DFT results

La2MgNiBi in P4/mmm
functional: r²SCAN+rVV10
ε1 at 633 nm: 7.1
imaginary part of the relative permittivity at 633 nm: 20

tetragonal B4KPt4 in I4/m
functional: r²SCAN
ε1 at 633 nm: 4.2
imaginary part of the relative permittivity at 633 nm: 13

tetragonal GaIn4Mg3 in I4/mmm
functional: r²SCAN
ε1 at 633 nm: -38
imaginary part of the relative permittivity at 633 nm: 20

cubic FeRu2V in Fm-3m
functional: r²SCAN
ε1 at 633 nm: 13
imaginary part of the relative permittivity at 633 nm: 43

tetragonal AuPt4Sn3Sr2 in P-4m2
functional: r²SCAN
ε1 at 633 nm: -5.6
imaginary part of the relative permittivity at 633 nm: 11

Hf4Ir2In5 in P2/m
functional: r²SCAN
ε1 at 633 nm: 0.47
imaginary part of the relative permittivity at 633 nm: 22

hexagonal CaInRh in P-62m
functional: r²SCAN
ε1 at 633 nm: -6.7
imaginary part of the relative permittivity at 633 nm: 20

tetragonal PdPt3Sc4 in P4/mmm
functional: r²SCAN
ε1 at 633 nm: -5.6
imaginary part of the relative permittivity at 633 nm: 6.4

tetragonal AgAl3Y in I4mm
functional: r²SCAN
ε1 at 633 nm: -0.77
imaginary part of the relative permittivity at 633 nm: 28

orthorhombic CaPdSn6 in Amm2
functional: r²SCAN
ε1 at 633 nm: -20
imaginary part of the relative permittivity at 633 nm: 28

tetragonal B2CoNiY in I-4m2
functional: r²SCAN
ε1 at 633 nm: 1.4
imaginary part of the relative permittivity at 633 nm: 17

monoclinic BaBiRh2Sb in P2_1/m
functional: r²SCAN
ε1 at 633 nm: -2.8
imaginary part of the relative permittivity at 633 nm: 12

orthorhombic FeVZr in Imma
functional: r²SCAN
ε1 at 633 nm: -2.6
imaginary part of the relative permittivity at 633 nm: 32

T2-phase B2GeNb5
functional: r²SCAN
ε1 at 633 nm: 4.4
imaginary part of the relative permittivity at 633 nm: 22

monoclinic As3BaZnZr in P2_1/m
functional: r²SCAN+rVV10
ε1 at 633 nm: 3.0
imaginary part of the relative permittivity at 633 nm: 8.8

ZrNbGe in P4/nmm
functional: r²SCAN
ε1 at 633 nm: 3.0
imaginary part of the relative permittivity at 633 nm: 19

Bi6TaO12 in R-3
functional: r²SCAN
ε1 at 633 nm: 4.9
imaginary part of the relative permittivity at 633 nm: 0.51

tetragonal ordered NiGa0.25Al0.75 in P4/mmm
functional: r²SCAN
ε1 at 633 nm: 1.4
imaginary part of the relative permittivity at 633 nm: 6.6

MoIr2Zn2 in Cmmm
functional: r²SCAN
ε1 at 633 nm: -4.4
imaginary part of the relative permittivity at 633 nm: 31

tetragonal IrPd3Y4 in P4/mmm
functional: r²SCAN
ε1 at 633 nm: -5.7
imaginary part of the relative permittivity at 633 nm: 9.3

orthorhombic Ga7SrZn5 in Imm2
functional: r²SCAN
ε1 at 633 nm: -31
imaginary part of the relative permittivity at 633 nm: 27

Ca2CuAl4Ge2 in I4/mmm
functional: r²SCAN
ε1 at 633 nm: 15
imaginary part of the relative permittivity at 633 nm: 19

cubic V in Im-3m
functional: r²SCAN
ε1 at 633 nm: 7.0
imaginary part of the relative permittivity at 633 nm: 20

Cu2InSi in P21/m
functional: r²SCAN
ε1 at 633 nm: -12
imaginary part of the relative permittivity at 633 nm: 25